Q: What does LDA (VWN) give for FePdRhGe in F$\bar{4}$3m?
A: The density of states within about 0.2 eV of the Fermi level is 1.150 states/eV per atom, the mean Fermi velocity is 2.321 10⁵ m/s, the spin polarisation near the Fermi level is -50.23 % and the largest spin moment on one atom is 2.836 μB.

Task: estimate the r²SCAN result for TiSn2C3 in P63mc (remark: without LO-TO splitting).
Answer: highest zone-center phonon 747 cm⁻¹

Q: What does PET-MAD-S 1.6 (machine-learned potential) give for PtCoO$_{2}$ delafossite?
A: The lowest optical phonon at the zone centre (negative if imaginary) is 152.8 cm⁻¹.

Task: estimate the PBEsol result for ScMnAsO in P4/nmm (+1% biaxial strain in the (001) plane, other dimensions held).
Answer: density of states within about 0.2 eV of the Fermi level 0.363 states/eV per atom, spin polarisation near the Fermi level -41.33 %, largest spin moment on one atom 1.703 μB, energy relative to the unstrained cell 2.611 meV/atom and mean in-plane stress, positive in tension 2.829 GPa

Q: What does PBEsol give for LaZnAl in Imm2 (+2% biaxial strain in the (001) plane, other dimensions held) (remark: without LO-TO splitting)?
A: The highest zone-center phonon is 256 cm⁻¹.

Q: What does PBEsol give for cubic YOH in F$\bar{4}$3m?
A: The static dielectric constant is 15.

Task: estimate the optPBE-vdW result for SrMgGa2 in R3m.
Answer: computed band gap 0.0 eV

Q: What does PBEsol give for CaNiAg in Imma?
A: The phonon-limited resistivity at 300 K is 15 μΩ cm.

Q: What does PBEsol give for BaHfV$_{2}$O$_{8}$ in P$\bar{3}$m1 (+2% biaxial strain in the (10-10) plane, other dimensions held) (remark: without LO-TO splitting)?
A: The highest zone-center phonon is 958 cm⁻¹.

Q: What does GAM give for Ba3Sr2SnS6 in C2 (remark: doubtful)?
A: The electron effective mass is 0.54 electron masses.

Task: estimate the GW (G₀W₀@r2SCAN) result for Ga$_{4}$NP$_{2}$As in P$\bar{4}$m2.
Answer: computed band gap 1.1 eV

Task: estimate the HSE03 result for PtRh in R$\bar{3}$m.
Answer: density of states within about 0.2 eV of the Fermi level 1.217 states/eV per atom and mean Fermi velocity 5.466 10⁵ m/s

Task: estimate the HSE06 result for ScRhNiLi in F$\bar{4}$3m.
Answer: bulk modulus 111 GPa

Task: estimate the rSCAN result for TaSi$_{2}$C$_{3}$ in Imm2 (remark: doubtful: it includes the strain energy of another functional's geometry).
Answer: formation energy 0.0 eV per atom

Q: What does LDA give for L12 Fe3Pt in Pm-3m (-1.5% biaxial strain in the (111) plane)?
A: The density of states within about 0.2 eV of the Fermi level is 1.433 states/eV per atom, the mean Fermi velocity is 3.787 10⁵ m/s, the largest spin moment on one atom is 0.000 μB and the spin polarisation near the Fermi level is -32.84 %.
In experiments on unstrained Fe3Pt (ordered fcc, Pm-3m), the ordered moment is 2.7 μB (for Fe).

Task: estimate the rev-vdW-DF2 result for TiGeO$_{4}$ in I$\bar{4}$m2 (-1.2% biaxial strain in the (001) plane).
Answer: volume 11 Å³ per atom

Task: estimate the HSE06+D3 result for HfSnSSe$_{3}$ in P3m1.
Answer: lattice constant a 3.733 Å, lattice constant c 12.53 Å, density 6.218 g/cm³, mean distance to the nearest neighbour 2.637 Å, shortest distance from Sn to its first shell of neighbours 2.586 Å and longest distance from Sn to its first shell of neighbours 2.673 Å

Q: What does r²SCAN give for ZrNi$_{6}$Al in P4/mmm?
A: The density of states within about 0.2 eV of the Fermi level is 0.710 states/eV per atom.

Task: estimate the PBEsol+DMFT result for ScRuCo2C in P4/mmm (-1% biaxial strain in the (001) plane).
Answer: computed band gap 0.0 eV

Task: estimate the HSE06 result for Cs$_{3}$KAg$_{2}$As$_{2}$ in Pm.
Answer: hole mass (harmonic mean over directions) 1.722 m_e, shear modulus (Hill average) 6.61 GPa, Young's modulus (Hill average) 17.54 GPa, highest zone-centre vibration of the computed cell 211.6 cm⁻¹, energy of mixing from Cs2AgAs and K2AgAs in the Cmcm structure 12.13 meV/atom and Poisson's ratio (Hill average) 0.327

Task: estimate the HSE06 result for Ca$_{2}$MgPd$_{2}$ in Immm.
Answer: lowest optical phonon at the zone centre (negative if imaginary) 91.50 cm⁻¹

Q: What does LC-ωPBE+SOC give for InAlAsP in P222$_{1}$?
A: The volume is 23 Å³ per atom.

Q: What does PBEsol give for CdY2Ag in P4/mmm (-2.4% biaxial strain in the (001) plane)?
A: The density of states within about 0.2 eV of the Fermi level is 0.966 states/eV per atom, the mean Fermi velocity is 3.017 10⁵ m/s, the energy relative to the unstrained cell is 4.184 meV/atom and the mean in-plane stress, positive in tension is -1.004 GPa.

Q: What does PBEsol give for SrCF in C2/m?
A: The volume is 17 Å³ per atom.